Simulation summary

| Formula | Symmetry | System | Method | Remark | Result |
|---|---|---|---|---|---|
| Fe5Co2Ni5 | C2/m, monoclinic | - | DFT (PBEsol) | - | lattice parameter a 10.54 Å; cell parameter along the b axis 3.545 Å; lattice parameter c 7.712 Å; mass density 8.884 g/cm^3; ⟨dNN⟩ 2.438 Å; β (conventional cell) 116.4 deg |
| La2ScZn | P4mm, tetragonal | - | DFT (r2SCAN) | - | lattice parameter a 3.569 Å; lattice parameter c 8.803 Å; mass density 5.749 g/cm^3; ⟨dNN⟩ 3.129 Å; smallest interatomic separation 2.854 Å |
| ordered Hf0.5Ti0.5PtSe4 | - | Nb(Pt) defect (site 1 of 2) in a sheet, 1-in-4 replacement | DFT (PBEsol) | - | lattice parameter a 6.137 Å; cell parameter along the b axis 7.080 Å; thickness t measured between outermost atomic centres 3.411 Å; average of the 6 shortest interatomic distances from the doping site 2.609 Å; ΔA_atom/A_atom 0.136 % |
| MnFe2Pt | I4/mmm | Al substituting for Fe, 1 in 18 | DFT (PBEsol) | not the ground state | lattice parameter a 3.595 Å; lattice parameter c 7.913 Å; average of the 12 shortest interatomic distances from the doping site 2.642 Å; change in cell volume per atom 0.196 % |